r²SCAN gives Ge4LaPd4Sr (space group P4/mmm) (m/n superlattice, m = 1, n = 1) a density of states within about 0.4 eV of the Fermi level of 0.552 states/eV per atom.

PET-OMAD-S (machine-learned potential) gives SiTiZr (space group Cmcm) a shear modulus (Hill average) of 67.81 GPa, a Young's modulus (Hill average) of 171.1 GPa and a highest zone-centre vibration of the computed cell of 402.5 cm⁻¹.

r²SCAN gives S2Sr (space group I4/mmm) a hole mass (harmonic mean over directions) of 0.889 m_e.

r²SCAN predicts that a nanosheet of OTl2 has an ionization energy of 5.01 eV.

PBEsol predicts that Sc2AlGaN4 (space group P3m1) (1 + 1 superlattice) has a bulk modulus of 161 GPa.

PBE+D3(BJ) predicts that a nanosheet of NbS2 (2L, parallel orientation, S eclipsing S) has a lattice constant a of 3.305 Å, a mean distance to the nearest neighbour of 2.466 Å, a height between the outermost atoms of 9.493 Å and a spacing of the two layers' centres of 6.356 Å.

LDA predicts that Mo2TaTi (space group C2/m) (remark: doubtful: it includes the strain energy of another functional's geometry) has a formation energy of -0.07 eV/atom.

optB88-vdW predicts that Si2TeS3 (space group C2) has a mean electron effective mass of 0.52 m_e.

HSE06 predicts that a sheet of GeC (two layers, turned 180°, C over C) has a computed smallest direct gap of 2.576 eV.

r²SCAN gives Cl8HfSn (space group P2) (m/n superlattice, m = 1, n = 1) (remark: doubtful) a hole mass (harmonic mean over directions) of 2.368 m_e.

PBE+D3(BJ) gives a nanosheet of InSbSe2Te a lattice constant a of 4.057 Å, a mean distance to the nearest neighbour of 2.844 Å and a height between the outermost atoms of 6.732 Å.

PBE predicts that BaHfO6SrZr (space group F-43m) (m/n superlattice, m = 1, n = 1) has a computed band gap of 3.54 eV.

PET-OMat-S (machine-learned potential) gives Mg3SSe2 (space group I-4m2) a bulk modulus of 48 GPa.

rev-vdW-DF2 predicts that a nanosheet of Bi2GeSeTe3 (bilayer, 0° twist, Te atop Bi) has a lattice constant a of 4.257 Å, a mean distance to the nearest neighbour of 2.998 Å, a height between the outermost atoms of 25.25 Å and a spacing of the two layers' centres of 14.22 Å.

PET-OMAD-S (machine-learned potential) predicts that ordered Al0.5Ga0.5N (space group Pca21) (m/n superlattice, m = 2, n = 2) has a volume of 10.9 Å³/atom.

PBE gives ordered TaAs0.5P0.5 (space group Imm2) a formation energy of -0.74 eV/atom.

PBEsol gives Gd2LaO6Y (space group P3m1) (m/n superlattice, m = 1, n = 1) a net magnetic moment of 1.40 μB/atom.

PBEsol predicts that HfKLaO6Sn (space group P4mm) (m/n superlattice, m = 1, n = 1) has a formation energy of -2.83 eV/atom.

PET-OMat-S (machine-learned potential) gives Cd2TeSe (space group P63mc) a volume of 33.1 Å³/atom.

PBEsol gives C2CdO6Zn (space group R32) (m/n superlattice, m = 2, n = 2) a formation energy of -1.45 eV/atom.

PET-OMAD-S (machine-learned potential) gives AlAsGaSb (space group R3m) a volume of 25.6 Å³/atom.

LDA predicts that a nanosheet of SSeW has a computed band gap of 1.77 eV.

MACE-MPA-0 (machine-learned potential) predicts that NiAuMg2 (space group P4/mmm) has an elastic constant C44 of 60.36 GPa and a highest zone-centre vibration of the computed cell of 282.1 cm⁻¹.

PBE predicts that Ge4NiPdPt2 (space group Pm) (m/n superlattice, m = 1, n = 1) has a formation energy of -0.43 eV/atom.